compound & case & method & remark & mean nearest-neighbor distance of Ca [Å] & shortest nearest-neighbor distance of Ca [Å] & longest nearest-neighbor distance of Ca [Å] & displacement of Ca from the lattice site [Å] & magnetic moment per dopant [μB] & mean nearest-neighbor distance of the replaced atom in the undoped host [Å] \\
\hline
Ca-doped GaN (P63mc, 6.25% of Ga sites substituted, 2.7×10²¹ cm⁻³) & periodic dopant array, charge state q = 0, cell fixed to the undoped r2SCAN lattice, local symmetry 3m & DFT (r2SCAN) & not checked against measurements & 2.183 & 2.174 & 2.212 & 0.03 & 1 & 1.948 \\